Computed values

DFT-HSE06 run on interstitial O in amorphous InGaZnO4, at a site where it rests at charge 0 as a peroxide ion, with O bonded to In at 2.22 Å, and O bonded to Ga at 1.92 Å, Ga at 2.08 Å, In at 2.39 Å (remark: a learned potential made the glass; not checked against measurements, and a related check on crystals missed; a single hole may be bound too weakly; one site in one model; includes a lasting rearrangement of the glass) finished: transition level below conduction band (0/-1) = 1.08 eV, transition level below conduction band (-1/-2) = 1.33 eV, transition level above valence band (0/-1) = 1.57 eV, transition level above valence band (-1/-2) = 1.32 eV